Calculated properties

Within SevenNet-0 (machine-learned potential), MnPtNi2 (Pmm2) (-2% biaxial strain in the (001) plane) is found to have an energy relative to the unstrained cell of 6.386 meV/atom and a mean in-plane stress, positive in tension of -4.261 GPa. Within revPBE, GeSi11 (P-4m2) (biaxially strained by +2.4% in the (001) plane) is found to have an energy relative to the unstrained cell of 11.62 meV/atom and a mean in-plane stress, positive in tension of 3.587 GPa.